First-principles data

Formula; Space group; Case; Theory; Remark; Result
ordered Hf0.5Zr0.5O2; Pc, No. 7; Zn substituting for Hf, net spin 0 μB at charge 0 and 1 μB at charge -1; r2SCAN meta-GGA; "one charge is never the lowest (negative U); this method missed its lab check"; "ε(0/1-) − Ev 0.73 eV; Ec − ε(0/1-) 3.74 eV"
rock salt AlN with C on 4.17% of the anion sites and O on 4.17% of the anion sites; -; stress-free, Al48C2N44O2 cell; DFT-LDA; not checked against measurements; a lattice parameter 4.021 angstrom
reaction Si2Cl6* → 2 SiCl3* on Si-terminated tetragonal MoSi2(112) precovered with 16.9 Si per nm²; -; 1.24 nm² cell; harmonic transition-state theory on optB88-vdW//rev-vdW-DF2; "the same calculation in rev-vdW-DF2 missed its lab check on clean surfaces' barriers; the layer has a lower arrangement that the search missed; the surface itself rearranges; counts from the reactant's rearranged layer; a lower path, on which other bonds change too, may exist; DFT didn't follow the whole path; may be too fast, as any rise to the separated fragments isn't counted"; log10 of the reaction probability per incident gas molecule at 300 °C -4.1
GaN:Hf (P63mc, [Hf] = 1.2×10²¹ cm⁻³, 2.78% of Ga sites); -; periodic array of neutral dopants, at the undoped r2SCAN lattice, no spin-orbit coupling; r2SCAN meta-GGA; the same calculation in HSE06 missed its lab check; "computed change in Eg on adding as many electrons to the undoped host in jellium -0.023 eV; blue shift of the absorption edge of the undoped host at the same electron concentration in jellium 1.509 eV; electron optical mass in the jellium-doped pure host at equal carrier density 0.462 m_0; unscreened Drude plasma energy with the dopants replaced by jellium at the same free-electron density 1.91 eV"
N_O point defect close to the interface of amorphous Al2O3 on amorphous InGaZnO4; -; 6.6 Å into the amorphous InGaZnO4 from interface 2; r2SCAN meta-GGA; "one site in one model; a metastable level in HSE06; the glass itself may hold the carrier; includes a wider rearrangement of the stack; an unsure charge correction; its depth differs with its charge; the same calculation in HSE06 missed its lab check"; "+3/+2 CTL referenced to the VBM of amorphous InGaZnO4 1.25 eV; +2/+1 CTL referenced to the VBM of amorphous InGaZnO4 1.18 eV"
Zr; P6_3/mmc, No. 194; Fe solute; r2SCAN meta-GGA; this method missed its lab check on differences between solutes; Q_vac (equilibrium, from the most stable site) 3.12 eV
bare GaAs(110); -; "surface As atom (bonded to 3 Ga, and to Si of the adsorbate; 0.3 Å below the adsorbate-free surface's top heavy atom) beside the adsorbed product of the step Si2Cl6 → SiCl3* + SiCl3* (SiCl3 = trichlorosilyl), coverage 0.74 per nm²"; r2SCAN+rVV10; the product may have lower forms; "d_min(As–Ga) 2.48 angstrom; longest As-Ga bond distance 2.58 angstrom; interatomic distance of the As-Si bond (substrate to adsorbate) 2.33 angstrom"
bare Si(100)-p(2×2) surface with asymmetric dimers; -; one impact of a neutral 25 eV Kr atom, incident along the normal, on a line that passes 1.79 Å from Si at the top and 0.84 Å from Si 1.4 Å below the top, slab at 0 K, depths below the host's highest atom, negative above it; r2SCAN molecular dynamics; one trajectory, not a mean; "projectile's kinetic energy 1.3 fs into the simulation 25.00 eV; projectile's kinetic energy 9.8 fs into the simulation 24.90 eV; projectile's kinetic energy 18.5 fs into the simulation 24.42 eV; projectile's kinetic energy 27.2 fs into the simulation 23.05 eV; projectile's kinetic energy 36.3 fs into the simulation 20.15 eV; projectile's kinetic energy 46.3 fs into the simulation 15.70 eV"
amorphous In-Ga-Zn-O (In:Ga:Zn = 1:3:6); -; "Ga atom (bonded to 4 O; 3.36 Å from the defect) at an O vacancy holding one H (charge -1; as H on metal; the missing O was bonded to 1 Ga and 3 Zn; nearest metals Zn at 1.7 Å, Ga at 1.8 Å, Zn at 2.1 Å, Zn at 2.1 Å and Ga at 3.4 Å)"; r2SCAN meta-GGA; "such values missed their lab check; a learned potential made the glass; it may ionize in a larger cell; metals trap two of the electrons, and in HSE06 such forms are almost never as stable as charge +1"; "⁷¹Ga QCC (C_Q) 6.1 MHz; EFG tensor asymmetry 0.62"
zinc-blende GaP; F-43m; interstitial Ga, net spin 1 μB at charge 0 and 0 μB at charge -1; HISS; "one charge is never the lowest (negative U); the carrier changes its orbital on the way; such barriers missed their lab check, and real ones can be far lower"; "electron capture barrier Eb (classical, CCD, initial charge state q = 0) 0.07 eV; nonradiative electron capture barrier in the Marcus approximation, charge state 0 before capture 0.08 eV; Marcus barrier for hole capture in charge state -1 2.14 eV"
amorphous indium-zinc oxide (2:1 In:Zn); -; O atom (bonded to 2 In and 2 Zn at 1.95 to 2.44 Å), defect-free, quenched sample 8; r2SCAN meta-GGA; "such values missed their lab check; a learned potential made the glass"; "¹⁷O quadrupolar coupling constant C_Q 1.94 MHz; EFG tensor asymmetry 0.35"
SiO2; -; Si primary knock-on atom (PKA), α-quartz structure, bonded to 4 O, 180-atom cell at 0 K, kicked about 3° off [0001], 42° from pointing at a bonded neighbour, on a line that passes 0.9 Å from the O atom 4.3 Å ahead, one trajectory after a recoil of 46.9 eV; r2SCAN molecular dynamics; -; "instantaneous KE of the primary recoil (t = 3.77 fs) 37.26 eV; instantaneous KE of the primary recoil (t = 5.08 fs) 32.96 eV; instantaneous KE of the primary recoil (t = 7.19 fs) 29.47 eV; instantaneous KE of the primary recoil (t = 11.07 fs) 26.94 eV; instantaneous KE of the primary recoil (t = 16.87 fs) 22.48 eV; instantaneous KE of the primary recoil (t = 24.18 fs) 16.86 eV"